First-principles data

* monoclinic HfO2 (P21/c), Mo on Hf's site, net spin 0 μB at charge +2 and 1 μB at charge +1: HISS + one-dimensional multiphonon theory with HSE06 coupling (remark: the host also self-traps holes; other routes probably dominate; depends on where the coupling is taken; such values missed their lab check badly, and real capture can be far faster) hole capture cross-section σ_p at 300 K via direct multiphonon emission, defect charge q = +1 before capture 2.6e-23 cm²